Computed values

With TPSS, we obtain for Al4N3P in Pm (+3% biaxial strain in the (001) plane) an E(ε) − E(0) of 19.57 meV per atom and a ⟨σ∥⟩ (tension positive) of 8.140 GPa.
Calculations on Rb2Li2TeSe in Imma (+2% uniaxial strain along [001]) with r2SCAN+D4+SOC yield an E(ε) − E(0) of 0.877 meV per atom and an axial stress under uniaxial loading (tensile positive) of 0.468 GPa.